Ba2SrIn (space group P4mm) / BEEF-vdW / mean density of states in a window of roughly ±0.4 eV centred on EF 1.213 states/eV per atom
Cu9Al2Ge (copper aluminum germanide) (space group P4/mmm), neutral vacancy on the Cu sublattice (V_Cu) (site 1 of 4), cell size N_atoms = 48 / r2SCAN+D3(BJ) / mean density of states in a window of roughly ±0.4 eV centred on EF 0.281 states/eV per atom
Zr5Al4 intermetallic (space group P63/mcm), substitutional Zn impurity at the Al site (Zn_Al) (13-fold site), 1-in-16 replacement / MS-B86bl / mean density of states in a window of roughly ±0.4 eV centred on EF 0.837 states/eV per atom
NaPt3O4 (sodium platinum oxide) (space group Pm-3n), substitutional Mn impurity at the Pt site (Mn_Pt), 1-in-12 replacement / DFT (r2SCAN) / mean density of states in a window of roughly ±0.4 eV centred on EF 0.162 states/eV per atom / spin polarisation near the Fermi level 25.25 % / total spin magnetic moment of the cell 3.557 μ_B / maximum atom-resolved spin moment 3.279 μ_B